Calculated properties

crystal & space group & case & theory & remark & result \\
\hline
cadmium(II) telluride & - & Sb interstitial migration, q=+3 & r²SCAN & this method missed its lab check & migration energy for three-dimensional diffusion 0.51 eV \\
tetragonal hafnium(IV) silicate & No. 141 & N interstitial migration, zircon-type, q=+3 & r²SCAN & - & migration barrier in all three dimensions 2.48 eV \\
indium monophosphide & - & Ar interstitial migration, q=0 & RPA+ on HSE06's orbitals & - & migration energy for three-dimensional diffusion 1.04 eV \\
zinc monoxide & - & S interstitial migration, q=+2 & r²SCAN & this method missed its lab check & diffusion barrier in the (0 0 1) plane 0.88 eV \\